First-principles data

With DFT (r2SCAN), we obtain for Co4GeTi (P-6m2) (remark: doubtful) a net spin moment of 0.60 μB/atom.